DFT results

| crystal | symmetry | method | net spin moment [Bohr magnetons per atom] |
|---|---|---|---|
| InTa4Se8 (indium tantalum selenide) | F-43m | DFT (r2SCAN) | 0.05 |
| CuV2F12 (copper vanadium fluoride) | P-1 | r²SCAN+rVV10 | 0.07 |
| FePt5Ag2 | I4/mmm | DFT (r2SCAN) | 0.64 |
| Na2HgGaF8 (sodium mercury gallium fluoride) | Cmmm | DFT (r2SCAN) | 0.00 |